{"compound": "Sc2CoSn6", "space_group": "Cmmm", "method": "r²SCAN+rVV10", "equilibrium crystal shape (ECS) elongation": 1.05, "particle flatness (Wulff model)": 1.09, "percentage area of the main crystallographic form in the equilibrium habit [%]": 20, "mean specific surface energy of the Wulff polyhedron [J m-2]": 1.09, "energy of formation for a particle 5 nanometres in size [eV per atom]": -0.152, "sphericity (Wulff construction)": 0.96}
{"compound": "AlRu2O6", "space_group": "P321", "method": "r2SCAN", "equilibrium crystal shape (ECS) elongation": 1, "particle flatness (Wulff model)": 1.044, "mean specific surface energy of the Wulff polyhedron [J m-2]": 1.51, "energy of formation for a particle 5 nanometres in size [eV per atom]": -1.583, "sphericity (Wulff construction)": 0.94}